First-principles data

Compound & System & Theory & Remark & Result \\
\hline
chlorinated m-HfO2(-111) (2.3 terminal Cl/nm², 6.9 bridging Cl/nm²) & bis(ethylbenzene)molybdenum adsorbed, 1.31 nm² periodic slab model & r2SCAN+rVV10 & an electron probably moves on adsorption; includes the strain of a crowded layer & change in the cell's dipole moment on adsorption (positive if its positive end points outward) 0.91 e Å; vibrational zero-point term in the adsorption energy 0.04 eV; harmonic adsorption entropy at 250 °C and 1 bar -194 J/(mol K) \\
W(110) (clean surface) & reaction Hf(NMe2)4 → Hf(NMe2)3* + NMe2* (Hf(NMe2)4 = tetrakis(dimethylamido)hafnium) at a full inhibitor layer of diethyl disulfide (bound by Et2S2 → 2 C2H5S*; 2.7 per nm²), less one molecule per cell,, at a gas pressure of 10 Pa, in a 1.48 nm² simulation cell & transition-state theory on rev-vdW-DF2//r2SCAN+rVV10 & not checked against measurements; an unconfirmed saddle; the inhibitors move aside, over an unknown barrier; the reference layer relaxed to a lower form; with estimated vibrations & log10[k(250 °C)/s⁻¹] for the adsorbed precursor state reacting 2.2 \\
bare TiN(100) surface & reaction Ru(tmm)(CO)3 → Ru(tmm)(CO)2* + CO* (Ru(tmm)(CO)3 = tricarbonyl(trimethylenemethane)ruthenium) at a full inhibitor layer of dichlorodimethylsilane (bound by SiMe2Cl2 → SiC2H6Cl* + Cl*; 1.7 per nm²), less one molecule per cell,, 1.78 nm² periodic slab model & r2SCAN+rVV10 & not checked against measurements; from a constrained structure, not a true saddle & E_TS relative to the separated reactants -0.22 eV; transition-state energy difference between the inhibited and uninhibited surfaces (inhibited − uninhibited, each at its best site) 0.55 eV \\
native oxide of molybdenum, modeled as amorphous MoO3 with 4.1 OH per nm² & reaction [C6H5N]H* + Ru(EtCp)2 → [C6H5N]Ru(EtCp)* + EtCpH (Ru(EtCp)2 = bis(ethylcyclopentadienyl)ruthenium) at a full inhibitor layer of aniline (bound by aniline + OH* → C6H6N* + H2O; 2.7 per nm²), less one molecule per cell,, at a gas pressure of 10 Pa, in a 1.46 nm² simulation cell & transition-state theory on r2SCAN+rVV10 & not checked against measurements; one patch of a glass that a learned potential made; with estimated vibrations & log10 of the frequency factor for reaction of the adsorbed molecule in s⁻¹ at 250 °C 13.0; log10[k(250 °C)/s⁻¹] for the adsorbed precursor state reacting -8.7 \\